First-principles data

compound & case & theory & remark & result \\
\hline
atomic H adsorbed on Ir(111) precovered with 5.8 NH per nm² & 1.03 nm² cell & RPBE//rev-vdW-DF2 & the same calculation in rev-vdW-DF2 missed its lab check on clean surfaces & ΔE$_{f}$ (vs. H$_{2}$(g)) -0.35 eV; ΔΔE_ads vs. clean surface (positive = weaker binding) 0.02 eV \\
SiHF$_{2}$* on Si-terminated PtSi(011) (setting with b < a < c) & - & optB88-vdW//rev-vdW-DF2 & the same calculation in rev-vdW-DF2 missed its lab check & formation energy E$_{f}$ with respect to gaseous HF, SiH$_{4}$ and H$_{2}$ -3.43 eV \\
CH$_{3}$NCH/Ni(111) adsorption system & - & RPBE//rev-vdW-DF2 & the same calculation in rev-vdW-DF2 missed its lab check & formation energy E$_{f}$ with respect to gaseous CH$_{4}$, NH$_{3}$ and H$_{2}$ 3.07 eV \\
amorphous gallium zinc oxide (Ga:Zn = 5:1) with self-trapped holes forming a peroxide defect of charge +2 & on atoms within a few Å of an O site at the top of the valence band, originally bonded to Zn at 1.89 Å, Ga at 1.90 Å, Zn at 1.95 Å, Fermi level at the conduction band minimum, against the perfect film & HISS & a learned potential made the glass; not checked against measurements, and a related check on crystals missed; one site in one model & formation energy in charge state +2 5.99 eV \\
substitutional fluorine impurity (F_O) in amorphous InGaZnO$_{4}$ & mean over 7 sites with 1 In + 1 Ga + 1 Zn around the defect's anion, Fermi level at the conduction band minimum, against ½F2 and ½O2 & HSE06 & a learned potential made the glass; not checked against measurements; some sites trap no further electrons; some of its traps are shallow in r2SCAN, and may ionise in a larger cell & formation energy in charge state -1 0.93 eV \\
CCC adsorbed on Ru(10-11) & - & RPBE//rev-vdW-DF2 & the same calculation in rev-vdW-DF2 missed its lab check & reaction energy of formation from gaseous CH$_{4}$ and gaseous H$_{2}$ 4.75 eV \\
F_i defect in amorphous In-Zn oxide, cation ratio In:Zn = 1:2 & at a site where it rests at charge -1 as a fluoride ion, with F bonded to Zn at 2.02 Å, Zn at 2.13 Å, Zn at 2.48 Å, Fermi level at the conduction band minimum, against ½F2 & HISS & a learned potential made the glass; not checked against measurements; one site in one model & formation energy in charge state -1 -3.61 eV \\
substitutional nitrogen impurity (N_O) in an amorphous oxide of In and Ga in the atomic ratio 1:2 & at an O site originally bonded to Ga at 1.78 Å, In at 2.05 Å, In at 2.12 Å, Fermi level at the conduction band minimum, against ½N2 and ½O2 & HSE06 & a learned potential made the glass; not checked against measurements, and a related check on crystals missed; one site in one model & formation energy in charge state -1 4.28 eV \\
CCHCHCHCC/Mo(111) adsorption system & - & optB88-vdW//rev-vdW-DF2 & the same calculation in rev-vdW-DF2 missed its lab check & reaction energy of formation from gaseous CH$_{4}$ and gaseous H$_{2}$ 4.89 eV \\
missing O atom near the interface of amorphous Al$_{2}$O$_{3}$ with amorphous In$_{3}$GaZn$_{2}$O$_{8}$ & 4.2 Å into the amorphous Al2O3 from interface 1, at a site bonded to 3 Al, Fermi level at the VBM of amorphous In3GaZn2O8, against O2 molecules & r²SCAN & one site in one model; not converged with the cell's size; a lower structure may be missing; not checked against measurements & defect formation energy in charge state +2 1.09 eV \\
AlClI$_{3}$ on Al/Rh-terminated RhAl(110) & - & optB88-vdW//rev-vdW-DF2 & the same calculation in rev-vdW-DF2 missed its lab check; some starts fell apart, so it may be short-lived & formation energy referenced to solid Al and gas-phase HCl, HI and H$_{2}$ -6.89 eV \\
WO$_{2}$(CH$_{3}$)Cl/W(110) adsorption system & - & optB88-vdW//rev-vdW-DF2 & the same calculation in rev-vdW-DF2 missed its lab check; some starts fell apart, so it may be short-lived & E$_{f}$ [W(s)/CH$_{4}$(g)/HCl(g)/H$_{2}$O(g)/H$_{2}$(g) references] -3.66 eV \\
atomic phosphorus adsorbed on rhodium (111) & - & rev-vdW-DF2 & this method missed its lab check & reaction energy of formation from gaseous PH$_{3}$ and gaseous H$_{2}$ -2.26 eV \\
a-In-Ga-Zn-O (In:Ga:Zn = 1:4:1) containing an O_i defect & at a site where it rests at charge 0 as a peroxide ion, with O bonded to Ga at 1.91 Å, Zn at 1.94 Å, and O bonded to Ga at 1.86 Å, In at 2.26 Å, Fermi level at the conduction band minimum, against ½O2 & DD-PBE0 & a learned potential made the glass; not checked against measurements, and a related check on crystals missed; one site in one model & formation energy in charge state -2 -2.44 eV \\
SiCl2OC(CH3)(CHC(CH3)(O)) adsorbed on Ru/Si-terminated CsCl-type RuSi(110) & - & optB88-vdW//rev-vdW-DF2 & the same calculation in rev-vdW-DF2 missed its lab check & ΔE$_{form}$ against gas-phase CH$_{4}$, H$_{2}$O, SiH$_{4}$, HCl and H$_{2}$ 1.00 eV \\
missing O atom near the interface of amorphous HfO$_{2}$ with amorphous In$_{2}$O$_{3}$ & 0.5 Å into the amorphous In2O3 from interface 2, at a site bonded to 1 Hf + 2 In, Fermi level at the VBM of amorphous In2O3, against O2 molecules & HSE06 & one site in one model; not checked against measurements & defect formation energy in charge state +1 1.18 eV; defect formation energy in charge state 0 3.58 eV \\